amorphous InGaZnO4 of low density (4.75 g/cm³), In atom (bonded to 5 O; 3.33 Å from the defect) at interstitial H (charge -1; as a hydroxyl; nearest metals Zn at 2.4 Å, In at 2.5 Å, Zn at 2.5 Å, Zn at 2.9 Å and Ga at 3.1 Å) by HSE06 on r2SCAN geometries (remark: such values missed their lab check, which had only other elements; a learned potential made the glass; metals trap two of the electrons, and in HSE06 such forms are almost never as stable as charge +1) => C_Q (e²qQ/h) of ¹¹⁵In 230 MHz